CaPd6Pb in P4/mmm, interstitial H
functional: DFT-r2SCAN
binding energy (BE) of one additional H atom: 0.51 eV
relaxation volume Ω_rel of an interstitial hydrogen atom: 2.1 Å^3
change in total magnetization of the cell upon insertion of one H atom: 0.00 μB

SrLa3Ga4Al2 in Pmmn
functional: DFT-r2SCAN
heat of formation: -0.64 eV/atom

BaSn in Cmcm
functional: DFT-PBE
net magnetic moment μ: 0.00 μ_B/atom

La3C2N2 in C2/m
functional: r2SCAN+rVV10
density ρ: 6.25 g/cm^3
E_coh per atom: 6.40 eV/atom
electronic density of states at the Fermi level N(EF): 0.27 per eV per atom

BiScGeTe4 in C2/m
functional: r2SCAN+rVV10
net magnetic moment μ: 0.00 μ_B/atom

TbMgRh in P-62m
functional: DFT-r2SCAN
heat of formation: -0.68 eV/atom

LiCu2I3 in Cmc21, interstitial H
functional: the study of a defect (r2SCAN+rVV10, against HSE06's band edges)
ΔHf of the defect at EF = E_VBM + Eg/2 in its most favorable growth limit: 1.08 eV

ordered ZnPSe₀.₅S₂.₅(001) surface in #12, against: water
functional: HSE06, with the vacuum from r2SCAN+rVV10
HSE06 depth of the valence band maximum below the vacuum level: 6.52 eV
E_vac − EC (HSE06): 3.45 eV

AlLa₄Te₃ in #221
functional: r2SCAN+rVV10
density ρ: 5.97 g/cm^3
decomposition energy (negative if stable): 27 meV/atom
E_coh per atom: 4.99 eV/atom
electronic density of states at the Fermi level N(EF): 0.35 per eV per atom

La2Th3N5 in I4/mmm
functional: r2SCAN+rVV10
average volume per atom: 17.6 A^3/atom

Al₂₀Mg₂Ca in #156, Hᵢ defect
functional: DFT-r2SCAN
binding energy (BE) of one additional H atom: -0.19 eV
relaxation volume Ω_rel of an interstitial hydrogen atom: 3.0 Å^3
change in total magnetization of the cell upon insertion of one H atom: 0.00 μB

Ga₂SrB₂O₇ in #63
functional: DFT-r2SCAN
density ρ: 4.28 g/cm^3
decomposition energy (negative if stable): 5 meV/atom
E_coh per atom: 5.88 eV/atom

AlNi₂Sc(110) surface in #225, spin-unpolarized
functional: DFT-r2SCAN
WF: 3.94 eV

Sn₄Au₅Rb in #164
functional: DFT-PBE
net magnetic moment μ: 0.00 μ_B/atom

CuBi₂KS₄ in #10
functional: DFT-r2SCAN
net magnetic moment μ: 0.00 μ_B/atom

SnCs₂O₂(101) surface in #62
functional: r2SCAN+rVV10
surface energy γ: 0.31 J/m2